DFT results

With r2SCAN + spin-orbit coupling, we obtain for MnFeIrAl (F-43m, cubic) an orbital moments (spins along [1 −1 1], Mn) of 0.037 μB, an orbital moments (spins along [1 −1 1], Ir) of -0.005 μB and an orbital moments (spins along [110], Fe) of 0.052 μB.

Calculations on VFe2Ir (P4/mmm, tetragonal) with r2SCAN meta-GGA yield a universal anisotropy index of 1.7.

Calculations on P-3m1 CaCd2Sb2(0001) on I4mm Pb2ZrTiO6(110) [perovskite (100)] with r2SCAN+rVV10 with HSE06 band edges (remark: this method missed its lab check) yield a conduction offset (film less substrate) of 0.01 eV.

With r2SCAN+rVV10, we obtain for C2/m TaTe2(20-1) on Cmc21 Si2N2O(100) (remark: this method failed a lab check: work of separation) a work of separation of 0.34 J/m².

With r2SCAN + spin-orbit coupling, we obtain for conduction electrons in scandium zirconate (Sc4Zr3O12) (P1, triclinic) a highest power factor over relaxation time (600 K) of 7.2 ×10¹⁰ W/(m K² s) and a highest power factor over relaxation time (900 K) of 8.5 ×10¹⁰ W/(m K² s).

Calculations on PbTe (P63/mmc) with r2SCAN+rVV10 yield a states at Fermi level with spin-orbit coupling of 0.03 per eV per atom.

With r2SCAN meta-GGA, we obtain for Ca5Si2Bi (I4/mcm, tetragonal) a volume of 28.4 Å³/atom.

With r2SCAN+U, we obtain for VWO4 (Cmcm, orthorhombic) a volume of 10.9 Å³/atom.

With r2SCAN meta-GGA, we obtain for MgIrIn4 (I4/mcm, tetragonal) a quadrupole coupling size (Ir) of 170 MHz and a highest NQR line (Ir) of 85.2 MHz.

With r2SCAN+rVV10, we obtain for BaAg2GeSe4 (I222) a rms displacement at 298 K (Ge, a) of 0.098 Å, a rms displacement at 298 K (Ge, b) of 0.106 Å, a rms displacement at 298 K (Ge, c) of 0.110 Å, a rms displacement at 298 K (Se, a) of 0.112 Å, a rms displacement at 298 K (Se, b) of 0.116 Å and a rms displacement at 298 K (Se, c) of 0.126 Å.

With r2SCAN+rVV10 with HSE06 band edges, we obtain for SiH on Bi2Se3 (remark: unreliable, as it has next to no gap) an electron barrier from the lower sheet into the upper of 2.838 eV.

Calculations on recoil-free γ-ray resonance absorption by gold-197 in CaAu2Zn6 (P4/mmm, tetragonal) with r2SCAN meta-GGA yield a quadrupole splitting (Au) of -1.88 mm/s, a field gradient Vzz (Au) of -17.8 ×10²¹ V/m² and a field gradient's asymmetry (Au) of 0.00.